With r2SCAN+rVV10 with independent particles and HSE06's gap, at long wavelengths, we obtain for LuWSe2Br3 [P-3] a static birefringence Δn (IPA) of 0.356 and a n(0) (IPA) of 2.54.
Calculations on Zn2InSi2As5 [C2221, no. 20] with r2SCAN+rVV10 with independent particles and HSE06's gap, at long wavelengths yield a static birefringence Δn (IPA) of 0.025 and a n(0) (IPA) of 3.25.
With r2SCAN with independent particles and HSE06's gap, at long wavelengths, we obtain for Rb6(TeO3)TeF2 [R3m, no. 160] a static birefringence Δn (IPA) of 0.066 and a n(0) (IPA) of 1.79.
Calculations on Ca2CuPBr2 [P63/mmc, no. 194] with r2SCAN+rVV10 with independent particles and HSE06's gap, at long wavelengths yield a static birefringence Δn (IPA) of 0.261 and a n(0) (IPA) of 2.35.
With r2SCAN+rVV10 with independent particles and HSE06's gap, at long wavelengths, we obtain for Rb2Hg3S4 [Ibam, no. 72] a static birefringence Δn (IPA) of 0.146 and a n(0) (IPA) of 2.29.
With r2SCAN with independent particles and HSE06's gap, at long wavelengths, we obtain for AlSnO(BO3) [Pnma, no. 62] a static birefringence Δn (IPA) of 0.160 and a n(0) (IPA) of 1.99.
Calculations on BiSBr [P3m1, no. 156] with r2SCAN+rVV10 with independent particles and r2SCAN+rVV10's gap, at long wavelengths yield a static birefringence Δn (IPA) of 0.243 and a n(0) (IPA) of 2.86.
With r2SCAN+rVV10 with independent particles and HSE06's gap, at long wavelengths, we obtain for Cd2WS4Br2 [Cm, no. 8] a static birefringence Δn (IPA) of 0.061 and a n(0) (IPA) of 2.59.
With r2SCAN+rVV10 with independent particles and r2SCAN+rVV10's gap, at long wavelengths, we obtain for Na5MgSnSb [Pmmn, no. 59] a static birefringence Δn (IPA) of 0.544 and a n(0) (IPA) of 3.43.
Calculations on Li2CuNbS4 [P31, no. 144] with r2SCAN with independent particles and HSE06's gap, at long wavelengths yield a static birefringence Δn (IPA) of 0.019 and a n(0) (IPA) of 2.12.
With r2SCAN with independent particles and HSE06's gap, at long wavelengths, we obtain for CdSiSe2S [P42/mnm, no. 136] a static birefringence Δn (IPA) of 0.076 and a n(0) (IPA) of 2.23.
With r2SCAN+rVV10 with independent particles and HSE06's gap, at long wavelengths, we obtain for SnTe [Cmc21, no. 36] a static birefringence Δn (IPA) of 0.917 and a n(0) (IPA) of 4.57. In experiments on SnTe (rock salt, Fm-3m), the refractive index is 6.5 (300 K).